compound & space group & case & theory & remark & static εr & experiment \\
\hline
LuIn2GaO6 & P-6m2 & - & DFT-PBEsol & - & 28 & - \\
MgCd4ZnO6 & Pm & - & DFT-PBEsol & doubtful & 9 & - \\
CuPS3 & P42/mnm & at 6 GPa & DFT-r2SCAN & - & 9 & - \\
SrTiO3 (strontium titanate) & R3c & - & DFT-r2SCAN & - & 260 & SrTiO3 (Pm-3m): static permittivity = 310 (300 K, at 10-1000 GHz) \\
Mg2SnSiN4 & I-42m & -4.5% uniaxial strain along [100] & DFT-r2SCAN & - & 9 & - \\
ZnAl2SeTe3 & P1 & -2.25% uniaxial strain parallel to [001] & DFT-PBEsol & - & 11 & - \\
FrBrCl & C2/m & at 4 GPa & DFT-PBEsol & - & 8 & - \\
FrYO2 & P63/mmc & - & r2SCAN+D3(BJ)-ATM & - & 18 & - \\